Simulation summary

unsupported 6-cation-layer (100) slab cleaved from ferroelectric o-ZrO2 (Pca21), Ps ∥ c, 1×2 cell, bare, 1 substitutional Sn on the Zr site per 51 Å² cell, dopants in the subsurface (second) cation layer; LDA on r2SCAN+rVV10 geometries (remark: not checked against measurements); solution energy (taking up rutile SnO2 and giving off monoclinic ZrO2): 0.215 eV per Sn; change on doping in the vacuum-level step (face near the dopants minus far face): 0.18 eV